Simulation summary

hybrid DFT (HSE06) predicts that Al2CuIr in Fm-3m has a formation enthalpy of -0.69 eV atom⁻¹.
DFT (LDA) predicts that AsGa2O8Ta in Cmmm (remark: doubtful: it includes the strain energy of another functional's geometry) has a formation enthalpy of -2.23 eV atom⁻¹.
SCAN gives SrHfIrAl in F-43m a formation enthalpy of -0.23 eV atom⁻¹.
DFT (PBEsol) predicts that LiSbTe2 in R-3m has a formation enthalpy of -0.44 eV atom⁻¹.
hybrid DFT (HSE06) gives N4Ta3V3 in P4mm (remark: doubtful: it includes the strain energy of another functional's geometry) a formation enthalpy of -1.04 eV atom⁻¹.
r2SCAN+D3(BJ) predicts that ClFI2O4Tl4 in Fmm2 has a formation enthalpy of -0.87 eV atom⁻¹.
rev-vdW-DF2 predicts that AlPd2Pt in P4/mmm has a formation enthalpy of -0.63 eV atom⁻¹.
DFT (LDA) predicts that Al4InP3Se3 in Pmm2 (remark: doubtful: it includes the strain energy of another functional's geometry) has a formation enthalpy of -0.64 eV atom⁻¹.
OFR2 predicts that BaAgZn2 in R-3m (remark: doubtful: it includes the strain energy of another functional's geometry) has a formation enthalpy of -0.20 eV atom⁻¹.
hybrid DFT (HSE06) predicts that BaSc2As2 in I4/mmm has a formation enthalpy of -1.21 eV atom⁻¹.
RPA@r2SCAN gives 2H-AgAlO2 a formation enthalpy of -2.22 eV atom⁻¹.
MS-B86bl gives Be2HgSSe2 in P3m1 a formation enthalpy of -0.53 eV atom⁻¹.